First-principles data

We ran r2SCAN on Ti3Zn3O (Fd-3m) and found that its root-mean-square displacement of Ti along one axis at 0 K is 0.042 angstrom, its root-mean-square displacement of Zn along one axis at 0 K is 0.041 angstrom and its root-mean-square displacement of O along one axis at 0 K is 0.052 angstrom.

We ran r2SCAN on SrMgAsF (P4/nmm, No. 129) (T/K = 300) and found that its median phonon mean free path for heat conduction is 15 nm, its median phonon group velocity (heat-carrying modes) is 2.2 km/s and its median lifetime of heat-carrying phonons is 7.0 ps.

We ran r2SCAN on LiZnN (F-43m) (at 600 K) and found that its lattice thermal conductivity κL is 6.5 W/mK, its phonon thermal conductivity of the isotopically pure crystal is 6.9 W/mK, its lattice thermal conductivity at a grain size of 100 nm is 5.6 W/mK, its thermal diffusivity α (lattice only) is 1.6 mm²/s, its isochoric heat capacity per unit volume is 4.01 MJ/(m³ K) and its heat-capacity-weighted anharmonic linewidth (% of frequency) is 5.6.

We ran HSE06+SOC on p-type carriers in Lu₃TaO₇ (C222₁, No. 20) and found that its thermopower S with 1e+18 carriers/cm³ at 600 K is 691 uV/K, its thermopower S with 1e+19 carriers/cm³ at 600 K is 494 uV/K, its thermopower S with 1e+20 carriers/cm³ at 600 K is 301 uV/K and its thermopower S with 1e+21 carriers/cm³ at 600 K is 144 uV/K.

When p-type carriers in scandium(III) sulfide (Sc₂S₃) (P1̄, No. 2) is calculated with HSE06+SOC, the thermopower S with 1e+18 carriers/cm³ at room temperature is 493 uV/K, the thermopower S with 1e+19 carriers/cm³ at room temperature is 301 uV/K, the thermopower S with 1e+20 carriers/cm³ at room temperature is 138 uV/K and the thermopower S with 1e+21 carriers/cm³ at room temperature is 41 uV/K.

We ran r2SCAN on Ba3Zn3(TeO6)(PO4)2 (P321) (remark: signs depend on the cell's orientation) and found that its r11 is 1.08 pm/V and its r41 is -0.45 pm/V.

We ran r2SCAN on Nb₄Co₅As₅ (I4̄, No. 82) and found that its elastic tensor component C11 is 282 GPa, its elastic tensor component C12 is 111 GPa, its elastic tensor component C13 is 114 GPa, its elastic tensor component C33 is 292 GPa, its elastic tensor component C44 is 91.7 GPa and its elastic tensor component C66 is 84.9 GPa.

When electron transport in BaCaGeS₄ (P2₁/m, No. 11) is calculated with HSE06+SOC, the thermopower S with 1e+18 carriers/cm³ at 900 K is -681 uV/K, the thermopower S with 1e+19 carriers/cm³ at 900 K is -484 uV/K, the thermopower S with 1e+20 carriers/cm³ at 900 K is -294 uV/K and the thermopower S with 1e+21 carriers/cm³ at 900 K is -134 uV/K.